[HSE06] (110)-oriented Fe₂MnNi₂ surface [P4/mmm], 5.2 Å slab: DOS within ~0.2 eV of EF = 0.160 states/eV per atom, spin polarisation near the Fermi level = 47.48 %, maximum local spin moment = 4.315 μ_B